Crystal, Space group, System, Functional, Remark, Surface energy [J/m²]
O10Sn4Ti (1 0 0), "P-1, #2", -, r²SCAN, -, 1.34
GaN3Zr6 (3 0 -1), "P21/m, #11", -, r²SCAN, -, 1.68
Co3Si2U (0 0 1), "C2/m, #12", -, r2SCAN+rVV10, -, 2.55
Mo2Ta (1 1 0), "I4/mmm, #139", -, r²SCAN, -, 3.07
GeNiTa (0 1 3), "Pnma, #62", spin-restricted, r²SCAN, -, 2.20
PdSiY (0 1 0), "Pmmn, #59", -, r²SCAN, -, 1.56
Tl3VSe2S2, Fmm2, (011) surface, r2SCAN+rVV10, -, 0.33
Mo2Fe3Si, P63/mmc, (11-21) surface, r²SCAN, -, 2.84
InAlTe3, Cc, (130) surface, r²SCAN, perhaps lowered by a distortion, 0.40
YMn2Ge2, I4/mmm, (103) surface, r²SCAN, -, 1.01
As2Zn (1 0 0), "I4122, #98", -, r2SCAN+rVV10, -, 0.81
Hf5C4O, C2/m, (31-2) surface, r²SCAN, -, 1.78
CaGa4 (1 0 1), "I4/mmm, #139", -, r²SCAN, -, 0.73
BiGa15N16 (2 1 0), "Im-3m, #229", -, r²SCAN, perhaps lowered by a distortion, 0.76
CuGaHg2Se4 (1 0 2), "I-4, #82", -, r2SCAN+rVV10, -, 0.44
IrSiTa (1 1 2), "Pnma, #62", -, r2SCAN+rVV10, -, 2.76